First-principles data

Within r2SCAN, Sc at a substitutional site (Sc_Cr) (12-fold site) in δ-Cr (1 out of 32) is found to have a substitutional energy of 2.5 eV.